Within r2SCAN, HfGeSi2O8 in Immm, orthorhombic is found to have an electron effective mass of 0.39 m0.